the aqueous PAA + HF oxidation of the Si–Ge bond of SiH(GeH₃)₂–GeH₃, a SiGe cluster model (3 extra explicit H2O, preassociated etchant at 1 mol/L, concerted oxidation) was studied in PBE0-D3(BJ)/SMD//B3LYP-D4 (remark: this method missed its lab check; the change with temperature is unreliable; ωB97M-V's barriers for Ge and SiGe are far above those from measured etch rates), where its per-bond log10 TST rate (rate in s⁻¹) for 1 M preassociated etchant at T = 80 °C equals -4.5.